- β-Ga2O3 (#12), Ga vacancy, tetrahedral Ga site, charge -3: GGA-PBEsol (remark: a lower structure may have been missed; this charge state may not be the stable one) distance from the vacancy site to its 2 nearest O neighbors 1.91 angstrom, radial distance r from the vacancy centre (3rd nearest O atom) 1.99 angstrom, radial distance r from the vacancy to its 4th nearest oxygen atom 2.02 angstrom
- monoclinic HfO2, O vacancy, fourfold O site, charge +2: GGA-PBEsol (remark: a lower structure may have been missed; this charge state may not be the stable one) radial distance r from the vacancy centre (3rd nearest O atom) 2.45 angstrom, radial distance r from the vacancy to its 4th nearest oxygen atom 2.47 angstrom
- bixbyite In2O3 (Ia-3), vacancy on In's site, S6-symmetric In site, charge -3: GGA-PBEsol (remark: a lower structure may have been missed; this charge state may not be the stable one) distance from the vacancy site to its 6 nearest O neighbors 2.44 angstrom